HSE06 on r2SCAN geometries predicts that a Ga atom (neighbours O at 1.84, 1.86 and 1.96 Å; H at 1.57 Å; nearest metal In at 2.76 Å; 1.57 Å from the defect) at interstitial H (charge -1; as H on metal; nearest metals Ga at 1.6 Å, Ga at 2.5 Å, In at 2.7 Å, Ga at 3.2 Å and Ga at 3.8 Å) in InGaZnO4 (amorphous, low density, 5.24 g/cm³) (remark: such values missed their lab check; a learned potential made the glass; usually not the lowest form at this charge) has a ⁷¹Ga quadrupole coupling constant (C_Q) of 26.6 MHz and an EFG asymmetry parameter η of 0.32.
r2SCAN meta-GGA predicts that Ti (space group P6_3/mmc) (stretched along [2-1-10], otherwise unconstrained) (remark: this method missed its lab check; in r2SCAN the structure is unstable, or nearly so, even before it's strained; sensitive to the electronic smearing; earlier instabilities weren't tested) has an ideal tensile strength σ_ideal at the first Cauchy stress maximum of 5.09 GPa and an ideal strength to Young's modulus ratio of 0.036.